Calculated properties

Ag2Co2Ru5Nb3 in Pm; r2SCAN meta-GGA; electronic density of states near the Fermi level (within about 0.4 eV): 0.707 states/eV per atom; spin polarisation in the vicinity of the Fermi level: -14.75 %; largest atomic spin magnetic moment: 1.766 μB
Sn5InNi10 in Immm; r2SCAN meta-GGA; calculated band gap Eg: 0.00 eV
Ni2ZrSi2 in I4/mmm, Sn_Si, 1 of 10 replaced; vdW-DF (remark: doubtful: it includes the strain energy of another functional's geometry); substitution energy E_sub: 1.99 eV
ZrS2I2, Cl substituting for I in a sheet, 1 in 12; r²SCAN+D3(BJ); ionization potential: 6.36 eV
Ni10TiTa in C2/m; DFT (PBEsol); atomic volume: 11.2 Å³/atom
ScLa3O in Pm-3m, neutral V_La, 35 atoms per supercell, pure elements as reference; DFT (PBEsol); formation energy: 2.38 eV
MoTaN in P4/nmm, Sb_Ta, 1 of 8 replaced; r2SCAN meta-GGA; electronic density of states near the Fermi level (within about 0.4 eV): 0.266 states/eV per atom
AuPd6Sb2 in C2/m; DFT (PBEsol) (remark: without LO-TO splitting); highest optical phonon frequency at Γ: 201 1/cm